Calculated properties

| Crystal | Case | Functional | Remark | Nuclear quadrupole coupling constant C_Q of ¹⁷O [MHz] | EFG asymmetry parameter η |
|---|---|---|---|---|---|
| amorphous InGaZnO4 | O atom (bonded to 2 In, 1 Ga and 1 Zn; to 1 In, 1 Ga and 2 Zn without the defect; 2.81 Å from the defect) at interstitial H (charge -1; as H on metal; nearest metals In at 1.9 Å, In at 1.9 Å, Ga at 2.8 Å, Ga at 2.8 Å and Zn at 3.2 Å) | r²SCAN | such values missed their lab check; a learned potential made the glass; usually not the lowest form at this charge; includes a lasting rearrangement of the glass; the sign means little, as η is near 1 | -1.50 | 0.97 |